Calculated properties

r2SCAN+rVV10 gives the (010) surface of β-Ga2O3, hydroxylated with 5.8 terminal and 5.8 bridging OH groups per nm², following replacement of 0.7 of these groups per nm² with fluorine atoms (1.37 nm² surface cell) a mean Bader charge before the modification (surface Ga bonded to 1 F of the added atoms) of 2.00 e, a mean Bader charge after the modification (surface Ga bonded to 1 F of the added atoms) of 2.03 e, a mean length of the intact back bonds to O before the modification (surface Ga bonded to 1 F of the added atoms) of 1.937 Å and a mean length of the intact back bonds to O after the modification (surface Ga bonded to 1 F of the added atoms) of 1.933 Å.